DFT results

When CdTe (F-43m) is measured, the C44 is 19.57 GPa (cubic, single crystal, 77 K, constant electric field).
Task: estimate the DFT-r2SCAN result for zincblende cadmium telluride.
Answer: stiffness matrix element C33 51.8 GPa, stiffness matrix element C44 20.3 GPa and stiffness matrix element C66 20.3 GPa

Q: What does LAK give for BaMn2P2 (space group I4/mmm)?
A: The stiffness matrix element C33 is 87.7 GPa, the stiffness matrix element C44 is 20.8 GPa and the stiffness matrix element C66 is 36.6 GPa.

Task: estimate the MS2 result for dicalcium cuprate (Ca₂CuO₃) (space group Immm, no. 71).
Answer: stiffness matrix element C33 271 GPa, stiffness matrix element C44 110 GPa and stiffness matrix element C66 41.3 GPa

Task: estimate the vdW-DF3-opt2 result for rocksalt lanthanum monosulfide.
Answer: stiffness matrix element C33 215 GPa, stiffness matrix element C44 22.0 GPa and stiffness matrix element C66 22.0 GPa

Q: What does optB88-vdW give for C15 CaAl2 (space group Fd-3m)?
A: The stiffness matrix element C33 is 112 GPa, the stiffness matrix element C44 is 39.2 GPa and the stiffness matrix element C66 is 39.2 GPa.

Q: What does B3LYP give for sinoite (disilicon dinitride oxide)?
A: The stiffness matrix element C33 is 352 GPa, the stiffness matrix element C44 is 146 GPa and the stiffness matrix element C66 is 79.9 GPa.

Q: What does BEEF-vdW give for GdCOB (Ca₄GdO(BO₃)₃) (space group Cm, no. 8)?
A: The stiffness matrix element C33 is 148 GPa, the stiffness matrix element C44 is 29.7 GPa and the stiffness matrix element C66 is 49.2 GPa.

Task: estimate the BEEF-vdW result for bertrandite Be₄Si₂O₇(OH)₂.
Answer: stiffness matrix element C33 230 GPa, stiffness matrix element C44 90.4 GPa and stiffness matrix element C66 61.1 GPa